gaseous Ba(nacnac)2, nacnac: N,N'-dimethyl-2,4-pentanediiminato by PBE0-D3(BJ) → smallest Ba-N interatomic distance, central atom to ligand 2.589 Å, longest center-to-ligand Ba-N distance 2.664 Å, q(Ba) of the central atom, IAO 1.87 e, q(Ba) of the central atom from Bader analysis 1.58 e